Calculated properties

With PBEsol, we obtain for LuInOSe2 (No. 129) an effective mass of electrons of 0.12 mₑ.
With EV93, we obtain for NaLi5H4At2 (No. 21) an effective mass of electrons of 0.39 mₑ.